[HSE06 on r2SCAN geometries] a-InGaZnO4 (cooling rate 270 K/ps), O atom (of a hydroxyl; neighbours Ga at 2.05 Å (which has 5 O), Ga at 2.10 Å (5 O), Zn at 2.18 Å (4 O); H at 0.966 Å; 0.97 Å from the defect) at interstitial H (charge -1; as a hydroxyl; nearest metals Ga at 2.5 Å, Ga at 2.6 Å, Zn at 2.6 Å, Ga at 2.8 Å and Zn at 2.9 Å) (remark: such values missed their lab check; a learned potential made the glass; it may ionize in a larger cell; metals trap two of the electrons, and in HSE06 such forms are almost never as stable as charge +1): ¹⁷O quadrupolar coupling constant C_Q = -6.73 MHz, EFG tensor asymmetry = 0.60